Simulation summary

Q: What does r2SCAN+rVV10//rev-vdW-DF2 give for the reaction CH2CHCH2* → CH2CHCH* + H* on Ni/Si-terminated NiSi(010) (axes b < a < c) (remark: the same calculation in rev-vdW-DF2 missed its lab check)?
A: The barrier height from the adsorbed reactant to the transition state is 0.76 eV.

Q: What does optB88-vdW//rev-vdW-DF2 give for the reaction MoCp2Cl2* → Mo(cyclo[CCHCHCHCH])CpCl2* + H* on Mo(110) precovered with 14.3 Al per nm² (slab cell with a surface area of 1.75 nm²) (remark: the same calculation in rev-vdW-DF2 missed its lab check on clean surfaces' barriers)?
A: The barrier height from the adsorbed reactant to the transition state is 0.58 eV and the TS energy vs. gas-phase reactant is -1.06 eV.

Q: What does RPBE//rev-vdW-DF2 give for the reaction CoH(tmeda)Cl* → Co(tmeda)Cl* + H* on Co(0001) (tmeda: tetramethylethylenediamine) (remark: only an estimate, as no saddle converged)?
A: The barrier height from the adsorbed reactant to the transition state is 0.66 eV.

Task: estimate the optB88-vdW//rev-vdW-DF2 result for HCHO(a) → HCO(a) + H(a) on the Ir(100) facet (remark: the same calculation in rev-vdW-DF2 missed its lab check).
Answer: barrier height from the adsorbed reactant to the transition state 0.01 eV and TS energy vs. gas-phase reactant -1.36 eV

Task: estimate the optB88-vdW//rev-vdW-DF2 result for the reaction HN(CH3)2* → N(CH3)2* + H* on Al/Cu-terminated θ-CuAl2(101) (remark: the same calculation in rev-vdW-DF2 missed its lab check).
Answer: barrier height from the adsorbed reactant to the transition state 1.07 eV and TS energy vs. gas-phase reactant -0.09 eV

Q: What does optB88-vdW//rev-vdW-DF2 give for the surface reaction RuH(PF3)3_ads → RuH(PF3)2_ads + PF3_ads at the Al/Ru-terminated (110) surface of RuAl (remark: the same calculation in rev-vdW-DF2 missed its lab check; an earlier saddle may be higher)?
A: The barrier height from the adsorbed reactant to the transition state is 0.26 eV.

Q: What does rev-vdW-DF2 give for the reaction CH2N* → HCN* + H* on Al-terminated Ni2Al3(10-11) (remark: this method missed its lab check)?
A: The barrier height from the adsorbed reactant to the transition state is 1.25 eV.

Q: What does optB88-vdW//rev-vdW-DF2 give for the reaction CH3CHCH2* → CH3CHCH* + H* on Al-terminated D023-ZrAl3(110) (remark: the same calculation in rev-vdW-DF2 missed its lab check)?
A: The barrier height from the adsorbed reactant to the transition state is 1.29 eV and the TS energy vs. gas-phase reactant is 0.29 eV.

Task: estimate the RPBE//rev-vdW-DF2 result for the reaction SiH2I2* → SiH2I* + I* on Si-terminated IrSi(011) (axes b < a < c) precovered with 2.5 CH2CHCH2 per nm² (slab cell with a surface area of 1.57 nm²) (remark: it may split as it lands; the saddle is mainly another motion than the bond's breaking; the reactant is unbound in this method, so this means little).
Answer: barrier height from the adsorbed reactant to the transition state 1.75 eV

Task: estimate the r2SCAN+rVV10//rev-vdW-DF2 result for the elementary step (CH3)2NNH2* → N(CH3)2* + NH2* over Ru(0001) in the presence of 5.9 preadsorbed CH3 species per nm² (slab cell with a surface area of 1.02 nm²) (remark: the same calculation in rev-vdW-DF2 missed its lab check on clean surfaces' barriers).
Answer: barrier height from the adsorbed reactant to the transition state 0.50 eV and change in transition-state energy from the clean surface, with both energies relative to the gas 1.10 eV

Task: estimate the optB88-vdW//rev-vdW-DF2 result for scission of a ring bond in cyclo[CCCHCHCH]*, yielding CCHCHCHC*, on Pt(111) (remark: the same calculation in rev-vdW-DF2 missed its lab check).
Answer: barrier height from the adsorbed reactant to the transition state 0.48 eV

Task: estimate the r2SCAN+rVV10//rev-vdW-DF2 result for HCHO(ad) → CH2(ad) + O(ad) on EtCp/Rh(111) (EtCp precoverage 1.9 × 10¹⁴ cm⁻²) (slab cell with a surface area of 1.57 nm²) (remark: the same calculation in rev-vdW-DF2 missed its lab check on clean surfaces' barriers; the slab's lower magnetic state isn't used).
Answer: barrier height from the adsorbed reactant to the transition state 1.12 eV and activation energy of the reverse reaction from the separately adsorbed products 1.35 eV